densified vitreous SiO2, one HCl molecule, single-cell bottleneck in a ring containing 8 silicon and 8 oxygen atoms, center-to-nearest-atom distance 1.77 Å in the pristine glass, closest approach 1.71 Å between H and O, evaluated at the transition state by r²SCAN+rVV10 (remark: the glass is a bond-switching model; for the intact gas, which may also react with the glass) -> overall charge on the molecule by Bader partitioning -0.01 e, bond length of the molecule 1.308 Å, max. glass-atom displacement 1.01 Å, deformation energy of the glass 1.25 eV, residual strain energy after gas removal 0.08 eV